Simulation summary

Ag1 Br1 Se1 Sr1 (P4/nmm, tetragonal)
functional: PBEsol+D3(BJ)
computed band gap: 0.96 eV

Al1 Ga2 O6 Sc1 (R3, rhombohedral)
functional: GW (G₀W₀@PBE)
computed band gap: 6.10 eV

Cl6 Sn1 Zn1, 2D sheet, same cell size and shape as ZnGeCl6
functional: HSE06@PBE
computed band gap: 4.55 eV

Ti3Se5Te (P3m1)
functional: DFT (LDA)
computed band gap: 0.00 eV

Sr3GeS (P3m1), +1% biaxial strain in the (0001) plane
functional: DFT-PBEsol
computed band gap: 0.21 eV

titanium dichloride (P-3m1, trigonal)
functional: hybrid DFT (HSE06)
computed band gap: 0.00 eV

willemite-II silicon nitride, (111) biaxial strain, ε = -0.5%
functional: DFT-PBE
computed band gap: 4.05 eV
experiment: unstrained Si3N4 (amorphous): band gap 5.0 eV (stoichiometric)

inverse spinel cadmium indate (Imma, orthorhombic)
functional: hybrid DFT (HSE06)
computed band gap: 1.63 eV